Rh2Pt8Sb (space group C2/m, No. 12) by r2SCAN => total magnetic moment per atom 0.30 μB/atom
BaSrIn2 (space group Pmm2) by r2SCAN => DOS at E_F 0.46 per eV per atom
CmFeAsO (space group P4/nmm, No. 129) by r2SCAN => V_zz at the Fe nucleus -2.26 ×10²¹ V/m², η of the EFG at Fe 0.83, V_zz at the As nucleus -2.88 ×10²¹ V/m², η of the EFG at As 0.26, As NQCC (absolute value) 21.7 MHz, highest NQR transition frequency for As 10.9 MHz
C14H14O6 (space group P-1) by r²SCAN+rVV10 shifted to the HSE06 gap => calculated E_onset − E_g 0.15 eV, absorption threshold for vertical transitions at α = 10 μm⁻¹ 2.79 eV, absorption coefficient at 589 nm from direct transitions 0.00 per μm, η_max of an ideal 0.5 μm thick solar cell (direct transitions only) 10.0 %
CdZnTe2 (space group Cm, No. 8) by HSE06 => calculated direct band gap 1.83 eV, bandgap calculated with spin–orbit coupling (SOC) 1.55 eV, calculated direct band gap with SOC 1.55 eV
LiCr2SbO6 (space group R3, No. 146) by r²SCAN+U shifted to the HSE06 gap => RI (long-wavelength limit) 2.05, ε_∞ 4.20, index of refraction at 589 nm 2.10, long-wavelength refractive-index anisotropy 0.004, birefringence at a wavelength of 589 nm 0.001, Abbe value 29
KH3Se2O6 (space group Pbcn, No. 60) by r²SCAN+rVV10 => effective mass of electrons 1.40 m_0
YbGaGe (space group P63/mmc, No. 194) by r2SCAN => ε_2^inter(0.5 eV) 32, ε_2^inter(0.75 eV) 32, ε_2^inter(1 eV) 21, ε_2^inter(1.25 eV) 17, ε_2^inter(1.5 eV) 24, ε_2^inter(2 eV) 18